{"formula": "Bi2Sb2SSeTe4", "sg": "Cm", "xc": "PBEsol+D3(BJ)", "enthalpy of mixing ΔH_mix from the Cm end members Sb4SSeTe4 and Bi4SSeTe4 [meV per atom]": -0.843}